First-principles data

compound  symmetry  method  remark  directionally averaged hole effective mass (harmonic mean) [m0]
HfSc₂MgO₆  Imm2, no. 44  DFT-r2SCAN  doubtful  1.446